Crystal	System	Theory	Remark	Y 5s character of the excess-electron orbital in the relaxed anion [%]	Y 4d character of the excess-electron orbital in the relaxed anion [%]	C 2p character of the excess-electron orbital in the relaxed anion [%]	Fraction of the relaxed anion's excess-electron orbital outside the occupied free-atom shells [%]	r_rms (added-electron orbital, anion at its optimized geometry) [Å]
gaseous Y(EtCp)2	name: bis(ethylcyclopentadienyl)yttrium	ωB97M-V//ωB97X-D3(BJ)	spin-contaminated	48	22	4	25	3.1